an adatom of Cl on free-standing monolayer 1T-HfSe2 | HSE06 hybrid DFT (remark: such sites, shapes and spins missed their lab check) | Δz of Cl above the outermost atomic plane (q = -1): 1.74 angstrom | q_Bader(Cl), charge state -1: -0.64 e